{"compound": "amorphous InGaZnO4 (cooled at 3 K/ps)", "system": "In atom (bonded to 5 O; to 6 O without the defect; 2.48 Å from the defect) at an O vacancy holding two H (charge 0; as two H on metals; the missing O was bonded to 2 In and 1 Ga; nearest metals Ga at 1.9 Å, In at 2.0 Å, In at 2.5 Å, Zn at 3.1 Å and Ga at 3.4 Å)", "method": "LAK on r2SCAN geometries", "remark": "such values missed their lab check, which had only other elements; a learned potential made the glass; the sign means little, as η is near 1", "¹¹⁵In nuclear quadrupole coupling constant (C_Q) [MHz]": -301}